compound  symmetry  system  functional  result
TiSiC2  #115  uniaxially strained by -1.5% along [110]  PBEsol+DMFT  largest lasting moment of a d shell in the paramagnet 0.035 μB; largest instantaneous moment of a d shell 1.442 μB
CoCuAl2  #123  -  PBEsol+DMFT  largest lasting moment of a d shell in the paramagnet 0.254 μB; largest instantaneous moment of a d shell 1.325 μB; mass enhancement of the quasiparticles 1.395
YTiPO  #129  -  PBEsol+DMFT  largest lasting moment of a d shell in the paramagnet 0.205 μB; largest instantaneous moment of a d shell 1.617 μB; mass enhancement of the quasiparticles 1.217
MgRh2In  #123  -  PBEsol+DMFT  largest lasting moment of a d shell in the paramagnet 0.041 μB; largest instantaneous moment of a d shell 1.081 μB; mass enhancement of the quasiparticles 1.137
Pd3Zn  #166  -  PBEsol+DMFT  largest lasting moment of a d shell in the paramagnet 0.056 μB; largest instantaneous moment of a d shell 0.595 μB; mass enhancement of the quasiparticles 1.084
vanadium(IV) sulfide  #160  uniaxially strained by -3.6% along [1-100]  PBEsol+DMFT  largest lasting moment of a d shell in the paramagnet 0.443 μB; largest instantaneous moment of a d shell 1.800 μB; mass enhancement of the quasiparticles 1.452
HfMoTi2S8  P3m1  -  PBEsol+DMFT  largest lasting moment of a d shell in the paramagnet 0.207 μB; largest instantaneous moment of a d shell 1.845 μB; mass enhancement of the quasiparticles 1.214
MoMn4  #87  -  PBEsol+DMFT  largest lasting moment of a d shell in the paramagnet 3.087 μB; largest instantaneous moment of a d shell 3.394 μB
LiMgPdSn-type VFeCoSi  -  -  PBEsol+DMFT  largest lasting moment of a d shell in the paramagnet 0.699 μB; largest instantaneous moment of a d shell 1.792 μB
TiMo2GaC2  #194  -  PBEsol+DMFT  largest lasting moment of a d shell in the paramagnet 0.124 μB; largest instantaneous moment of a d shell 1.747 μB; mass enhancement of the quasiparticles 1.121
Ti3SO5  #157  -  PBEsol+DMFT  largest lasting moment of a d shell in the paramagnet 0.016 μB; largest instantaneous moment of a d shell 1.216 μB
ScHfNi  P4/nmm  -  PBEsol+DMFT  largest lasting moment of a d shell in the paramagnet 0.041 μB; largest instantaneous moment of a d shell 1.046 μB; mass enhancement of the quasiparticles 1.036
Sc2TiRu3Si3  #38  -  PBEsol+DMFT  largest lasting moment of a d shell in the paramagnet 0.116 μB; largest instantaneous moment of a d shell 1.589 μB; mass enhancement of the quasiparticles 1.163
NbSiP  #129  -  PBEsol+DMFT  largest lasting moment of a d shell in the paramagnet 0.063 μB; largest instantaneous moment of a d shell 1.697 μB; mass enhancement of the quasiparticles 1.042
Hf4Fe  I4/m  at 6 GPa  PBEsol+DMFT  largest lasting moment of a d shell in the paramagnet 0.347 μB; largest instantaneous moment of a d shell 1.687 μB; mass enhancement of the quasiparticles 1.167
Nb2MoZn  P4/mmm  -1.5% uniaxial strain along [110]  PBEsol+DMFT  largest lasting moment of a d shell in the paramagnet 0.000 μB; largest instantaneous moment of a d shell 1.757 μB; mass enhancement of the quasiparticles 1.096